4H-silicon carbide, Ta interstitial, 4H polytype, charge +2, spin 1/2, about Cs symmetry, nucleus: C with 3 Si at 1.84 to 1.93 Å and 1 Ta at 2.03 Å, 2.03 Å from the atom with the most spin; r2SCAN on HSE06 geometries (remark: in a test radical the isotropic part was over 25% off the all-electron value); isotropic HFCC for ¹³C -2.30 MHz; dipolar part of the ¹³C hyperfine interaction, (A∥ − A$_{iso}$)/2 9.69 MHz